The (100) surface of K5Ca2Bi3 (I4/mmm) (11.3 Å film) was studied in PET-OMAD-S (machine-learned potential), where its surface energy equals 0.31 J/m².